DFT results

Calculations on low-density amorphous InGaZnO4 (4.75 g/cm³) with one O atom replaced by N (q = 0, N bound to Ga (1.89 Å), In (2.15 Å) and In (2.25 Å)) with r2SCAN (remark: a learned potential made the glass) yield a Bader charge of that N of -1.14 e. With r2SCAN, we obtain for N_O in amorphous In-Ga-Zn-O (In:Ga:Zn = 1:3:2) (charge 0, with N bonded to Ga at 1.85 Å, Zn at 1.91 Å, Zn at 2.14 Å, In at 2.35 Å) (remark: a learned potential made the glass) a Bader charge of that N of -1.24 e. Calculations on nitrogen incorporated in place of oxygen in the amorphous In2O3 network (charge 0, with N bonded to In at 2.13 Å, In at 2.13 Å, In at 2.22 Å, In at 2.34 Å) with r2SCAN (remark: a learned potential made the glass) yield a Bader charge of that N of -1.19 e. Calculations on nitrogen substituting for oxygen in amorphous indium zinc oxide with In:Zn = 1:1 (charge state 0, bond lengths N–Zn 1.89 and 1.97 Å, N–In 2.09 Å) with r2SCAN (remark: a learned potential made the glass) yield a Bader charge of that N of -1.07 e. Calculations on N on O's site in amorphous Ga-Zn oxide (Ga:Zn = 2:1) (charge 0, with N bonded to Ga at 1.96 Å, Zn at 1.97 Å, Ga at 2.03 Å, Zn at 2.07 Å) with r2SCAN (remark: a learned potential made the glass) yield a Bader charge of that N of -1.26 e. Calculations on N on O's site in amorphous In-Ga-Zn oxide (In:Ga:Zn = 3:2:1) (charge 0, with N bonded to In at 2.12 Å, In at 2.18 Å, In at 2.32 Å) with r2SCAN (remark: a learned potential made the glass) yield a Bader charge of that N of -1.10 e. Calculations on nitrogen substituting for oxygen in amorphous gallium zinc oxide with Ga:Zn = 1:2 (charge 0, with N bonded to Ga at 1.94 Å, Zn at 2.02 Å, Zn at 2.12 Å, Zn at 2.20 Å) with r2SCAN (remark: a learned potential made the glass) yield a Bader charge of that N of -1.14 e.